PET-OMat-S (machine-learned potential) run on Rh6Ni5Pt3 (Amm2, no. 38) finished: volume = 13 Å³ per atom